Simulation summary

Formula; Symmetry; measured; Method; Result
orthorhombic YNiAl2; Cmcm; -; BEEF-vdW; "lattice parameter along the a axis 4.076 Å; b-axis length 10.257 Å; cell parameter along the c axis 6.872 Å"
cubic Ta; Im-3m; a = 3.3 Å (bcc, bulk); r2SCAN+rVV10; lattice parameter along the a axis 3.295 Å
hexagonal V2GeC; P63/mmc; a = 3, c = 12.25 Å (MAX phase); OFR2; "lattice parameter along the a axis 2.998 Å; cell parameter along the c axis 11.967 Å"
Na6Si3OS8; P21/c; -; MS2; "lattice parameter along the a axis 6.792 Å; b-axis length 14.294 Å; cell parameter along the c axis 17.440 Å; unit cell parameter beta 111.92 degrees"